Computed values

compound & symmetry & system & theory & remark & result \\
\hline
diamond (carbon) & - & substitutional magnesium impurity & DD-RSH-CAM & - & zero-phonon line for hole capture in charge state -2 3.14 eV; Franck–Condon relaxation energy on hole trapping by the -2 charge state 0.11 eV; mean phonon energy ħω for hole capture at q = -2 140 meV; lower limit of the Huang-Rhys parameter for hole capture at q = -2 0.8; classical energy barrier for hole capture by multiphonon emission at charge -2 20.13 eV; PL band maximum ħω_max for radiative capture of a VBM hole in charge state -2 3.02 eV \\
amorphous mixed oxide of indium, gallium and zinc in the atomic proportions 2:1:1 & - & Zn atom (neighbours O at 1.95, 2.03 and 2.05 Å; H at 1.65 Å; nearest metal Zn at 2.97 Å; 1.65 Å from the defect) at an O vacancy holding one H (charge +1; as H on metal; the missing O was bonded to 1 In, 1 Ga and 1 Zn; nearest metals Zn at 1.7 Å, In at 2.1 Å, Ga at 2.5 Å, Ga at 3.0 Å and Zn at 3.6 Å) & LAK ΔSCF on r2SCAN geometries & not checked against measurements; a learned potential made the glass; includes a lasting rearrangement of the glass; without the cell's charged background, about 0.2 eV higher per unit of positive charge & Zn 2p core-level binding energy shift relative to the Zn average in the defect-free film 0.33 eV \\
bixbyite indium(III) oxide & - & copper incorporated on the indium sublattice, charge +1, spin 3/2, on the In site with 6 O at a mean 2.18 Å, about C1 symmetry, nucleus: In with 6 O at 2.11 to 2.26 Å, 3.97 Å from the atom with the most spin & r2SCAN on HSE06 geometries & the ground state is unsure; the isotropic part lacks core polarization & ¹¹⁵In isotropic hyperfine constant -51.8 MHz; ¹¹⁵In anisotropic HF coupling A_aniso (A∥ = A_iso + 2A_aniso) -0.95 MHz \\
monoclinic hafnia & - & interstitial ruthenium atom, ground-state structure at each charge state q & DD-r2SCAN & the spin is unsure; not checked against measurements & (2+/1+) double donor level above the valence band 3.19 eV; d(ET − EV)/dp, +2/+1 level 1 meV/GPa; pressure coefficient of the energy separation from the (+2/+1) level up to the CBM 7 meV/GPa \\
the reaction HCO* → CO* + H* on Al-terminated Al3Ti(110) & - & - & optB88-vdW//rev-vdW-DF2 & not checked against measurements & reaction energy for separately adsorbed reactants and products 0.03 eV \\
SrNi2Ge2 & #139 & crystal structure from r2SCAN & LAK + Boltzmann transport with a constant mean free path & the same calculation in r2SCAN missed its lab check & ordinary Hall effect (OHE) coefficient in a weak a-axis magnetic field at 295 K (negative for electrons) 0.103 ×10⁻¹⁰ m³/C; ordinary Hall resistivity per unit field ρH/B at 295 K for weak B along c (negative for electron-like conduction) 0.553 ×10⁻¹⁰ m³/C; direction-averaged ordinary low-field Hall coefficient RH at 295 K (negative for electrons) 0.253 ×10⁻¹⁰ m³/C \\
nickel monoaluminide (NiAl) & #221 & shear displacement of 1/2[1-11] across the (110) slip plane, 2% biaxial tensile strain in the plane & PBEsol on r2SCAN geometries & not checked against measurements & unstable SFE with out-of-plane relaxation only 881 mJ/m²; GSFE at full slip (normal relaxation only) 802 mJ/m² \\
L12 scandium trialuminide & - & germanium incorporated on the aluminum sublattice & r2SCAN & not checked against measurements & relaxation volume -0.9 Å^3; lowest (most negative or least positive) strain derivative of the formation energy among defect orientations, (001) biaxial tension 1 meV/%; maximum dE_f/dε over defect orientations for biaxial tensile strain in the (001) plane 21 meV/%; strain derivative of the defect formation energy for uniaxial stress along [100] (tensile strain positive), minimum over defect orientations -8 meV/%; dE_f/dε for uniaxial stress ∥ [100] (ε > 0 in tension, max. over orientations) 9 meV/% \\
gas-phase ion-pair formation e⁻ + Nb(NtBu)Br2 → Nb(NtBu)Br⁺ + Br⁻ + e⁻ & - & - & B2GP-PLYP-D3(BJ)//ωB97X-D3(BJ) & not checked against measurements & thermodynamic energy threshold E_thr at 0 K 7.83 eV \\
gas-phase reaction ZnCl(NMe2) → ZnHCl + MeN=CH2 & - & - & ωB97M-V//PBE0-D3(BJ) & not checked against measurements & reaction enthalpy at 298 K 83.4 kJ/mol; reaction Gibbs free energy at 298 K and 1 bar 40 kJ/mol; reaction Gibbs free energy at 500 K and 1 bar 9 kJ/mol; reaction Gibbs free energy at 700 K and 1 bar -23 kJ/mol \\
clean Pt(111) & - & one impact of a neutral 4 eV Xe atom, target at 0 K, bombarded at 45° to the normal, line of incidence 1.17 and 1.94 Å from two Pt atoms in the top surface plane, depth zero at the highest host atom, negative on the vacuum side & r2SCAN molecular dynamics & one trajectory, not a mean & r(projectile–nearest atom) at t = 1.3 fs 4.47 Å; r(projectile–nearest atom) at t = 27.2 fs 4.04 Å; r(projectile–nearest atom) at t = 53.6 fs 3.57 Å; r(projectile–nearest atom) at t = 80.2 fs 3.15 Å; r(projectile–nearest atom) at t = 107.7 fs 2.80 Å; r(projectile–nearest atom) at t = 137.3 fs 2.35 Å \\
clean Ru(0001) & - & surface Ru atom (bonded to 9 Ru, and to 2 C of the adsorbate; 0.2 Å above the adsorbate-free surface's top heavy atom) beside intact adsorbed CoCp(CO)2, adsorbate coverage of 0.99 per nm² & r2SCAN ΔSCF on r2SCAN+rVV10 geometries & its lab check passed, but had no case like this; at best metastable, as a reacted form is lower & Fermi-referenced Ru 3d5/2 XPS binding energy calibrated to a single measured peak 279.73 eV; XPS chemical shift of Ru 3d5/2 from the substrate component -0.26 eV; Ru 3d5/2 XPS shift due to initial-state effects, measured from the substrate's own peak -0.25 eV; core-hole screening contribution to the Ru 3d5/2 BE shift relative to the substrate signal -0.01 eV \\
Hf0.5Zr0.5O2:Ce (6.25 cat%) in the monoclinic P21/c phase & - & Hf15Zr15Ce2O64 SQS supercell, one configuration, matched to the polar phase's (111) plane at +2% biaxial strain, own lowest-energy orientation & r2SCAN+rVV10 & - & CN_eff(O) 3.4; mean bond length around O 2.138 Å \\
gaseous InMePh⁺ & - & cation of: methyl(phenyl)indium & ωB97M-V//ωB97X-D3(BJ) & - & spin degeneracy of the electronic ground state 1 \\
clean Si(001)-(2×1) surface & - & reaction Ge2H6(g) → Ge2H5* + H* (dissociative adsorption) at the two atoms of one dimer (bare Si and bare Si), periodic surface cell, 2.36 nm² & transition-state theory on RPBE//r2SCAN+rVV10 & r2SCAN+rVV10 missed its lab check on barriers & log₁₀ of the rate of crossing the barrier from the gas, per free site, in s⁻¹, at p = 1 Torr and T = 400 °C -1.5; log₁₀ of the rate of crossing the barrier from the gas, per free site, in s⁻¹, at p = 1 Torr and T = 600 °C -0.9; log₁₀ of the rate of crossing the barrier from the gas, per free site, in s⁻¹, at p = 1 Torr and T = 800 °C -0.5; log₁₀ of the rate of crossing the barrier from the gas, per free site, in s⁻¹, at p = 1 Torr and T = 1000 °C -0.1 \\
ditungsten nitride (W2N) & #141 & aluminum atoms randomly occupying tungsten lattice sites, W-site fraction 18%, overall site fraction 12.0/100 & LDA on PBEsol geometries & - & density of states at the Fermi level 0.41 states/(eV atom) \\
reaction Ta(N(CH3)2)(NH)* → Ta(N(CH3)2)* + NH* on N-terminated ε-TaN(10-11) & - & - & harmonic transition-state theory on r2SCAN+rVV10//rev-vdW-DF2 & the same calculation in rev-vdW-DF2 missed its lab check on barriers; the saddle has no imaginary mode on a rigid slab & log10 k_fwd (s⁻¹) at 200 °C 4.1; log10 k_fwd (s⁻¹) at 300 °C 5.8; log10 k_fwd (s⁻¹) at 400 °C 7.0; 300 °C reverse rate constant per site at unit coverages, log10(k/s⁻¹) 7.5 \\
dissociative electron attachment to gas-phase RuO2(OH) yielding RuO(OH)⁻ + O & - & - & r2SCAN-D4//ωB97X-D3(BJ) & not checked against measurements; a ground state's spin is unsure & thermodynamic energy threshold E_thr at 0 K 3.82 eV \\
indium phosphide (InP) & #216 & relaxed [111] tensile loading at a fixed hydrostatic pressure of 4 GPa, with the pressurized crystal as the stress and strain reference & r2SCAN & past the first instability in r2SCAN & effective elastic modulus of the slowest sound wave at tensile strain ε = 17.5% 10.7 GPa \\
cleavage of the HfClBr2–Cl bond in gas-phase HfCl2Br2 & - & - & CCSD(T)//ωB97X-D3(BJ) & not checked against measurements & BDE at 0 K 5.19 eV \\
α-Al2O3 & R-3c & Gd on Al's site, neutral & r2SCAN & - & Gd displacement from the ideal lattice site 0.41 Å \\
isolated neutral S–Fe atom pair & - & unrestricted formalism, lowest electronic state obtained & scalar-relativistic r2SCAN & - & ⟨S²⟩ value at R = 1.8 Å 6.04 \\
aqueous cleavage of the Si-O bond of Si(OH)3-OSO2OH (a cluster model of SiO2 in sulfuric acid) by acid hydrolysis with H3O⁺ & - & associative attack at 1 molar etchant, with 3 more water molecules included explicitly & r2SCAN-D4/SMD//B3LYP-D4 & this method missed its lab check; probably too high, as the hydronium must stay beside the bond & Gibbs energy of activation at 25 °C taken as the largest increase from the reactants or any preceding minimum 28.1 kJ/mol; per-bond log10 TST rate (rate in s⁻¹) for 1 M etchant at T = 25 °C 7.9 \\
P segregated to the coincidence interface between Mo(110) and Ru(0001) & - & 1 solute per 1.05 nm², 15:16 surface unit cell match, twist angle 24.7°, Ru strain 3% and 0.9% & PBEsol & the same calculation in r2SCAN missed its lab check; an idealized interface, with no sites tried inside the Ru & ΔW_sep per solute atom (Rice-Wang), solute on the Ru fracture surface, negative for embrittlement -1.03 eV \\